Simulation summary

Task: estimate the DFT (r2SCAN) result for Ba2Mg3Pt2 (C2/m, monoclinic).
Answer: electric field gradient Vzz at Ba -11.4 ×10²¹ V/m², EFG asymmetry parameter η at the Ba site 0.37, magnitude of CQ(Ba) 65.3 MHz and maximum barium nuclear quadrupole resonance (NQR) frequency 33.4 MHz

Task: estimate the DFT (r2SCAN) result for Hf3Ni2CuAl3 (P-62m).
Answer: electric field gradient Vzz at Al -1.04 ×10²¹ V/m², EFG asymmetry parameter η at the Al site 0.93, magnitude of CQ(Al) 3.68 MHz and maximum aluminum nuclear quadrupole resonance (NQR) frequency 0.983 MHz

Task: estimate the DFT (r2SCAN) result for Nb14WRh (Cmmm, orthorhombic).
Answer: electric field gradient Vzz at W 21.6 ×10²¹ V/m², EFG asymmetry parameter η at the W site 0.28, electric field gradient Vzz at Rh -2.66 ×10²¹ V/m² and EFG asymmetry parameter η at the Rh site 0.54

Task: estimate the r2SCAN+U result for Cs2LiCoO4 (Fddd, orthorhombic).
Answer: electric field gradient Vzz at O 7.91 ×10²¹ V/m², EFG asymmetry parameter η at the O site 0.52, magnitude of CQ(O) 4.90 MHz and maximum oxygen nuclear quadrupole resonance (NQR) frequency 1.40 MHz

Q: What does r2SCAN+rVV10 give for t-selenium?
A: The electric field gradient Vzz at Se is -54.0 ×10²¹ V/m² and the EFG asymmetry parameter η at the Se site is 0.35.

Q: What does DFT (r2SCAN) give for Na6AgCl8 (Fm-3m, cubic)?
A: The electric field gradient Vzz at Na is 0.17 ×10²¹ V/m², the EFG asymmetry parameter η at the Na site is 0.44, the magnitude of CQ(Na) is 0.420 MHz, the maximum sodium nuclear quadrupole resonance (NQR) frequency is 0.216 MHz and the electric field gradient Vzz at Ag is 0.00 ×10²¹ V/m².

Q: What does DFT (r2SCAN) give for La2RhAuC (P4/mmm)?
A: The electric field gradient Vzz at La is -26.4 ×10²¹ V/m², the EFG asymmetry parameter η at the La site is 0.23, the magnitude of CQ(La) is 132 MHz, the maximum lanthanum nuclear quadrupole resonance (NQR) frequency is 28.1 MHz, the electric field gradient Vzz at Rh is -23.9 ×10²¹ V/m² and the EFG asymmetry parameter η at the Rh site is 0.00.

Task: estimate the r2SCAN+rVV10 result for RbLi2VS4 (Ama2, orthorhombic).
Answer: electric field gradient Vzz at Rb -2.49 ×10²¹ V/m², EFG asymmetry parameter η at the Rb site 0.89, magnitude of CQ(Rb) 8.05 MHz, maximum rubidium nuclear quadrupole resonance (NQR) frequency 4.53 MHz, electric field gradient Vzz at V -1.43 ×10²¹ V/m² and EFG asymmetry parameter η at the V site 0.83

Q: What does r2SCAN+rVV10 give for C10H8CdCl2N2 (C2/c, monoclinic)?
A: The electric field gradient Vzz at Cl is -6.42 ×10²¹ V/m², the EFG asymmetry parameter η at the Cl site is 0.69, the magnitude of CQ(Cl) is 12.7 MHz and the maximum chlorine nuclear quadrupole resonance (NQR) frequency is 6.82 MHz.

Q: What does DFT (r2SCAN) give for Sc3GaO (Pm-3m, cubic)?
A: The electric field gradient Vzz at Sc is -2.92 ×10²¹ V/m², the EFG asymmetry parameter η at the Sc site is 0.00, the magnitude of CQ(Sc) is 15.5 MHz, the maximum scandium nuclear quadrupole resonance (NQR) frequency is 3.33 MHz, the electric field gradient Vzz at Ga is 0.00 ×10²¹ V/m² and the electric field gradient Vzz at O is 0.00 ×10²¹ V/m².

Task: estimate the r2SCAN+rVV10 result for KDyMnSe3 (Cmcm).
Answer: electric field gradient Vzz at K -0.125 ×10²¹ V/m², EFG asymmetry parameter η at the K site 0.29, magnitude of CQ(K) 0.182 MHz, maximum potassium nuclear quadrupole resonance (NQR) frequency 0.092 MHz, electric field gradient Vzz at Mn -3.10 ×10²¹ V/m² and EFG asymmetry parameter η at the Mn site 0.07

Task: estimate the r2SCAN+rVV10 result for Tl2BaTe2 (R-3m, rhombohedral).
Answer: electric field gradient Vzz at Te -4.82 ×10²¹ V/m² and EFG asymmetry parameter η at the Te site 0.00

Task: estimate the DFT (r2SCAN) result for SrLa3Ge8 (P-4m2, tetragonal).
Answer: electric field gradient Vzz at Sr 0.44 ×10²¹ V/m², EFG asymmetry parameter η at the Sr site 0.00, magnitude of CQ(Sr) 3.21 MHz and maximum strontium nuclear quadrupole resonance (NQR) frequency 0.535 MHz

Task: estimate the DFT (r2SCAN) result for TiCr4Al (F-43m, cubic).
Answer: electric field gradient Vzz at Ti 0.00 ×10²¹ V/m², electric field gradient Vzz at Cr -3.00 ×10²¹ V/m², EFG asymmetry parameter η at the Cr site 0.00, magnitude of CQ(Cr) 10.9 MHz, maximum chromium nuclear quadrupole resonance (NQR) frequency 5.44 MHz and electric field gradient Vzz at Al 0.00 ×10²¹ V/m²

Task: estimate the r2SCAN+rVV10 result for RbTlTeCl6 (P-31c, trigonal).
Answer: electric field gradient Vzz at Rb 2.74 ×10²¹ V/m², EFG asymmetry parameter η at the Rb site 0.00, magnitude of CQ(Rb) 8.85 MHz, maximum rubidium nuclear quadrupole resonance (NQR) frequency 4.43 MHz, electric field gradient Vzz at Tl 7.43 ×10²¹ V/m² and EFG asymmetry parameter η at the Tl site 0.00

Task: estimate the r2SCAN+rVV10 result for C10H16N10OS2 (P-1, triclinic).
Answer: electric field gradient Vzz at O -13.8 ×10²¹ V/m², EFG asymmetry parameter η at the O site 0.86, magnitude of CQ(O) 8.56 MHz and maximum oxygen nuclear quadrupole resonance (NQR) frequency 2.32 MHz

Q: What does DFT (r2SCAN) give for La2CdSi2 (P4/mbm)?
A: The electric field gradient Vzz at La is 8.61 ×10²¹ V/m², the EFG asymmetry parameter η at the La site is 0.52, the magnitude of CQ(La) is 42.9 MHz, the maximum lanthanum nuclear quadrupole resonance (NQR) frequency is 8.93 MHz, the electric field gradient Vzz at Cd is -2.16 ×10²¹ V/m² and the EFG asymmetry parameter η at the Cd site is 0.00.

Q: What does DFT (r2SCAN) give for Sc2VIr5B2 (P4/mbm, tetragonal)?
A: The electric field gradient Vzz at Sc is -0.67 ×10²¹ V/m², the EFG asymmetry parameter η at the Sc site is 0.61, the magnitude of CQ(Sc) is 3.55 MHz, the maximum scandium nuclear quadrupole resonance (NQR) frequency is 0.731 MHz, the electric field gradient Vzz at V is -0.88 ×10²¹ V/m² and the EFG asymmetry parameter η at the V site is 0.00.

Task: estimate the DFT (r2SCAN) result for Sc2MnAg (P4/mmm, tetragonal).
Answer: electric field gradient Vzz at Sc 0.57 ×10²¹ V/m², EFG asymmetry parameter η at the Sc site 0.00, magnitude of CQ(Sc) 3.03 MHz, maximum scandium nuclear quadrupole resonance (NQR) frequency 0.649 MHz, electric field gradient Vzz at Mn 2.56 ×10²¹ V/m² and EFG asymmetry parameter η at the Mn site 0.00

Task: estimate the r2SCAN+rVV10 result for CuC6H8O4·2H2O (P-1, triclinic).
Answer: electric field gradient Vzz at Cu -9.92 ×10²¹ V/m², EFG asymmetry parameter η at the Cu site 0.08, magnitude of CQ(Cu) 52.8 MHz and maximum copper nuclear quadrupole resonance (NQR) frequency 26.4 MHz

Task: estimate the DFT (r2SCAN) result for MnGa2Se3S (P1, triclinic).
Answer: electric field gradient Vzz at Mn 1.72 ×10²¹ V/m², EFG asymmetry parameter η at the Mn site 0.95, magnitude of CQ(Mn) 13.7 MHz, maximum manganese nuclear quadrupole resonance (NQR) frequency 3.66 MHz, electric field gradient Vzz at S -10.0 ×10²¹ V/m² and EFG asymmetry parameter η at the S site 0.73

Q: What does DFT (r2SCAN) give for YPd5As (P4/mmm, tetragonal)?
A: The electric field gradient Vzz at Y is -0.03 ×10²¹ V/m², the electric field gradient Vzz at As is 3.78 ×10²¹ V/m², the EFG asymmetry parameter η at the As site is 0.00, the magnitude of CQ(As) is 28.4 MHz and the maximum arsenic nuclear quadrupole resonance (NQR) frequency is 14.2 MHz.

Task: estimate the DFT (r2SCAN) result for Ba3Mg4Ag2 (C2/m, monoclinic).
Answer: electric field gradient Vzz at Ag 5.80 ×10²¹ V/m² and EFG asymmetry parameter η at the Ag site 0.73

Task: estimate the DFT (r2SCAN) result for DyBi2O4I (P4/mmm, tetragonal).
Answer: electric field gradient Vzz at Bi -20.8 ×10²¹ V/m², EFG asymmetry parameter η at the Bi site 0.00, magnitude of CQ(Bi) 213 MHz, maximum bismuth nuclear quadrupole resonance (NQR) frequency 35.4 MHz, electric field gradient Vzz at O 6.59 ×10²¹ V/m² and EFG asymmetry parameter η at the O site 0.82

Task: estimate the r2SCAN+rVV10 result for Cs2MgCl4 (Pnma).
Answer: electric field gradient Vzz at Mg 0.29 ×10²¹ V/m², EFG asymmetry parameter η at the Mg site 0.72, magnitude of CQ(Mg) 1.41 MHz and maximum magnesium nuclear quadrupole resonance (NQR) frequency 0.392 MHz

Q: What does DFT (r2SCAN) give for La3NiRh8 (R-3m, rhombohedral)?
A: The electric field gradient Vzz at Ni is -2.32 ×10²¹ V/m², the EFG asymmetry parameter η at the Ni site is 0.09, the magnitude of CQ(Ni) is 9.07 MHz and the maximum nickel nuclear quadrupole resonance (NQR) frequency is 4.54 MHz.

Q: What does r2SCAN+rVV10 give for Ag4BeCl6 (Cc, monoclinic)?
A: The electric field gradient Vzz at Be is 0.081 ×10²¹ V/m², the EFG asymmetry parameter η at the Be site is 0.62, the magnitude of CQ(Be) is 0.103 MHz and the maximum beryllium nuclear quadrupole resonance (NQR) frequency is 0.055 MHz.

Task: estimate the r2SCAN+rVV10 result for BaMgGeSe4 (P2_1/m, monoclinic).
Answer: electric field gradient Vzz at Ba -5.49 ×10²¹ V/m², EFG asymmetry parameter η at the Ba site 0.74, magnitude of CQ(Ba) 31.3 MHz, maximum barium nuclear quadrupole resonance (NQR) frequency 17.0 MHz, electric field gradient Vzz at Mg -2.00 ×10²¹ V/m² and EFG asymmetry parameter η at the Mg site 0.22

Q: What does DFT (r2SCAN) give for La3Y2Mg (P4/mmm, tetragonal)?
A: The electric field gradient Vzz at Y is 4.09 ×10²¹ V/m², the EFG asymmetry parameter η at the Y site is 0.00, the electric field gradient Vzz at Mg is -0.07 ×10²¹ V/m², the EFG asymmetry parameter η at the Mg site is 0.00, the magnitude of CQ(Mg) is 0.339 MHz and the maximum magnesium nuclear quadrupole resonance (NQR) frequency is 0.102 MHz.

Task: estimate the DFT (r2SCAN) result for AgZn5 (Amm2).
Answer: electric field gradient Vzz at Ag 1.68 ×10²¹ V/m² and EFG asymmetry parameter η at the Ag site 0.98

Q: What does DFT (r2SCAN) give for Ca3CuGe3 (C2/m, monoclinic)?
A: The electric field gradient Vzz at Cu is 3.24 ×10²¹ V/m², the EFG asymmetry parameter η at the Cu site is 0.19, the magnitude of CQ(Cu) is 17.2 MHz and the maximum copper nuclear quadrupole resonance (NQR) frequency is 8.66 MHz.

Task: estimate the DFT (r2SCAN) result for W2CrAl (Immm).
Answer: electric field gradient Vzz at Al -1.01 ×10²¹ V/m², EFG asymmetry parameter η at the Al site 0.77, magnitude of CQ(Al) 3.59 MHz and maximum aluminum nuclear quadrupole resonance (NQR) frequency 0.988 MHz